Computed values

elemental silicon, Au–C complex (Au(Si)–C(i)), charge 0, spin 3/2, about Cs symmetry, nucleus: Si with 1 C at 1.83 Å, 3 Si at 2.32 to 2.50 Å and 1 Au at 2.48 Å, 1.83 Å from the atom with the most spin | HSE06 hybrid DFT (remark: a state with opposed spins is lower; the ground state is unsure) | atomic spin population (Voronoi partitioning): 0.151 electrons | s contribution to the site's PAW-sphere spin magnetisation: -0.004 electrons | p-orbital spin population in the atom's PAW sphere: 0.040 electrons | Nd↑ − Nd↓ in the atom's PAW sphere: 0.021 electrons